Computed values

Task: estimate the transition-state theory on rev-vdW-DF2//r2SCAN+rVV10 result for dicarbonyl(cyclopentadienyl)(ethyl)ruthenium adsorbed on a full inhibitor layer of aniline (bound by aniline → C6H6N* + ½ H2; 4.5 per nm²), less one molecule per cell, on TiN(100) (clean surface) (1.78 nm² cell, gas at 10 Pa) (remark: not checked against measurements; with estimated vibrations).
Answer: log10 of the equilibrium fractional coverage by the intact molecule, ignoring reactions (250 °C) -9.0

Q: What does transition-state theory on rev-vdW-DF2//r2SCAN+rVV10 give for tetrakis(dimethylamido)hafnium adsorbed on a full inhibitor layer of (dimethylamino)dimethyl(3,3,3-trifluoropropyl)silane (bound by SiMe2(C2H4CF3)(NMe2) + H* → SiC5H10F3* + C2H7N; 1.7 per nm²) on amorphous HfO$_{2}$ with 6.7 OH/nm² (1.19 nm² cell, gas at 10 Pa) (remark: not checked against measurements; one patch of a glass that a learned potential made; with estimated vibrations)?
A: The log10 of the equilibrium fractional coverage by the intact molecule, ignoring reactions (250 °C) is -9.8.

Task: estimate the transition-state theory on rev-vdW-DF2//r2SCAN+rVV10 result for H2O adsorbed on a full inhibitor layer of pyrrole (bound by pyrrole → C4H4N* + ½ H2; 4.7 per nm²) on bare W(110) (1.48 nm² cell, gas at 10 Pa) (remark: r2SCAN+rVV10 missed its lab check on layers' densities and losses).
Answer: log10 of the equilibrium fractional coverage by the intact molecule, ignoring reactions (250 °C) -7.3

Task: estimate the transition-state theory on r2SCAN+rVV10 result for bis(cyclopentadienyl)nickel adsorbed on methylated amorphous SiO2 (a model of SiOCH), with 2.8 Si-CH3 and 1.4 OH per nm² (1.45 nm² cell, gas at 10 Pa) (remark: not checked against measurements; one patch of a glass that a learned potential made; the slab may have a lower form).
Answer: log10 of the equilibrium fractional coverage by the intact molecule, ignoring reactions (250 °C) -7.2

Q: What does transition-state theory on rev-vdW-DF2//r2SCAN+rVV10 give for bis(ethylbenzene)molybdenum adsorbed on native oxide of Co metal (wurtzite CoO(0001) model, 5.7 bridging OH groups per nm²) (1.40 nm² cell, gas at 10 Pa) (remark: not checked against measurements; this method nearly closes the oxide's gap)?
A: The log10 of the equilibrium fractional coverage by the intact molecule, ignoring reactions (250 °C) is -6.6.

Q: What does transition-state theory on rev-vdW-DF2//r2SCAN+rVV10 give for tetrakis(tert-butoxo)hafnium adsorbed on a-Si$_{3}$N$_{4}$ surface at coverages of 4.3 nm⁻² for F and 4.3 nm⁻² for NH (1.16 nm² cell, gas at 10 Pa) (remark: not checked against measurements; crowded by its periodic images; one patch of a glass that a learned potential made; the slab has a lower form)?
A: The log10 of the equilibrium fractional coverage by the intact molecule, ignoring reactions (250 °C) is -7.1.

Task: estimate the transition-state theory on rev-vdW-DF2//r2SCAN+rVV10 result for bis(ethylcyclopentadienyl)ruthenium adsorbed on a full inhibitor layer of isopropanol (bound by iPrOH → C3H7O* + ½ H2; 3.4 per nm²) on Cu(111) (clean surface) (1.48 nm² cell, gas at 10 Pa) (remark: not checked against measurements; with estimated vibrations).
Answer: log10 of the equilibrium fractional coverage by the intact molecule, ignoring reactions (250 °C) -9.9